compound & symmetry & functional & remark & TaGa3–TaAg3 mixing energy (I4/mmm endmembers as reference) [meV/atom] \\
\hline
AgGa2Ta & Fmmm & DFT (PBEsol) & doubtful: it includes the strain energy of another functional's geometry & 217.8 \\
Ag5GaTa2 & P-4m2 & DFT (LDA) & doubtful: it includes the strain energy of another functional's geometry & 23.48 \\